DFT results

- Zr4WC4 in No. 87: GGA-PBEsol (remark: without LO-TO splitting) top zone-centre optical mode 671 cm-1
- NpP2 in P4/nmm: GGA-PBEsol (remark: without LO-TO splitting) top zone-centre optical mode 318 cm-1
- Ag2CuIn in No. 156: GGA-PBEsol (remark: without LO-TO splitting) top zone-centre optical mode 195 cm-1
- SrCd2As2 in No. 164, [0001] axis strained uniaxially by +0.8%: r²SCAN (remark: without LO-TO splitting) top zone-centre optical mode 166 cm-1
- CrPt9Ag2 in No. 123: r²SCAN (remark: doubtful; without LO-TO splitting) top zone-centre optical mode 218 cm-1
- K3SiCl7 in No. 127: SevenNet-l3i5 (machine-learned potential) (remark: without LO-TO splitting) top zone-centre optical mode 422 cm-1
- Mn3STe2 in No. 156: MACE-MPA-0 (machine-learned potential) (remark: without LO-TO splitting) top zone-centre optical mode 282 cm-1
- Sn2Se3 in No. 166: rVV10 (remark: without LO-TO splitting) top zone-centre optical mode 216 cm-1
- RbTlZn2Bi2 in No. 164: PET-OMat-S (machine-learned potential) (remark: without LO-TO splitting) top zone-centre optical mode 149 cm-1
- HfTiAu2Cu2In2 in No. 82: MACE-MPA-0 (machine-learned potential) (remark: without LO-TO splitting) top zone-centre optical mode 168 cm-1
- Te2AsPCl2 in Cm: HSE06+D3(BJ) (remark: without LO-TO splitting) top zone-centre optical mode 351 cm-1
- CoCu2Pt2Pd4 in No. 44: PET-OMat-S (machine-learned potential) (remark: without LO-TO splitting) top zone-centre optical mode 205 cm-1
- SnSiSe in No. 129: PET-OMAD-S (machine-learned potential) (remark: without LO-TO splitting) top zone-centre optical mode 284 cm-1
- Ta4Mo2C3 in No. 156: PET-OMat-S (machine-learned potential) (remark: without LO-TO splitting) top zone-centre optical mode 652 cm-1
- LaCuZnGe2 in No. 119: vdW-DF-C09 (remark: without LO-TO splitting) top zone-centre optical mode 246 cm-1
- HfVMo2N2 in No. 38: GGA-PBEsol (remark: without LO-TO splitting) top zone-centre optical mode 704 cm-1
- ScWF6 in No. 225: GGA-PBEsol (remark: without LO-TO splitting) top zone-centre optical mode 598 cm-1
- CdGa2GeAs4 in No. 121: PET-OMat-S+D3(BJ) (machine-learned potential) (remark: without LO-TO splitting) top zone-centre optical mode 266 cm-1
- InGa3As3Sb in No. 156: PET-MAD-S 1.6 (machine-learned potential) (remark: without LO-TO splitting) top zone-centre optical mode 261 cm-1
- Sr3Mg3In2Ga in P-62m: GGA-PBEsol (remark: without LO-TO splitting) top zone-centre optical mode 191 cm-1
- NiGeO2 in No. 1: PET-OMat-S (machine-learned potential) (remark: without LO-TO splitting) top zone-centre optical mode 670 cm-1
- LiAgPb2Te2F2 in No. 115: GGA-PBEsol (remark: without LO-TO splitting) top zone-centre optical mode 313 cm-1
- GaBPAs in R3m, -1.2% biaxial strain in the (0001) plane: GGA-PBEsol (remark: without LO-TO splitting) top zone-centre optical mode 717 cm-1
- FeMnPtAu5 in Pmm2: r²SCAN (remark: without LO-TO splitting) top zone-centre optical mode 194 cm-1
- CdZn5S5Se in No. 156: PET-OMAD-S (machine-learned potential) (remark: without LO-TO splitting) top zone-centre optical mode 347 cm-1
- InHfZr2N4 in P2/m: GGA-PBEsol (remark: without LO-TO splitting) top zone-centre optical mode 551 cm-1
- Co8Fe4GaSi3 in No. 221: SevenNet-0 (machine-learned potential) (remark: without LO-TO splitting) top zone-centre optical mode 354 cm-1
- AuGa4Sb in No. 166: PET-MAD-S 1.6 (machine-learned potential) (remark: without LO-TO splitting) top zone-centre optical mode 169 cm-1
- Au2Pd3NiIn2 in No. 38: GGA-PBEsol (remark: without LO-TO splitting) top zone-centre optical mode 202 cm-1
- Zr2ZnAl in No. 123: SevenNet-l3i5 (machine-learned potential) (remark: doubtful: it relaxed to a cell whose proportions differ from the given one's by over 8%; without LO-TO splitting) top zone-centre optical mode 301 cm-1
- C6Cl4S4 in No. 14: PET-MAD-S 1.6+D3(BJ) (machine-learned potential) (remark: without LO-TO splitting) top zone-centre optical mode 1547 cm-1
- ReMoO6 in No. 123: SevenNet-l3i5 (machine-learned potential) (remark: without LO-TO splitting) top zone-centre optical mode 798 cm-1